First-principles data

With r2SCAN, with independent particles, we obtain for Hf2Ir5InB2 (space group P4/mbm) a film's extinction coefficient k at 193 nm of 2.33, a film's refractive index n at 193 nm of 2.11 and a thickness for an optical density of 3 at 193 nm of 45 nm.
Calculations on CuInHfS3 (space group Cmcm) with HSE06 yield a computed least direct gap of 1.50 eV.
With HSE06, we obtain for Li2Ba2(SO4)3 (space group P213) a formation energy of -2.12 eV/atom.
With PET-MAD, in a cluster expansion on structures that the potential relaxed and DFT didn't, we obtain for AlPt$_{6}$Sn (space group Fm$\bar{3}$m, No. 225) (pair: Al Sn) a share of antisites at 1000 K by a learned potential's cluster expansion of 50 % and an ordering energy by a learned potential's cluster expansion of -14 meV per atom.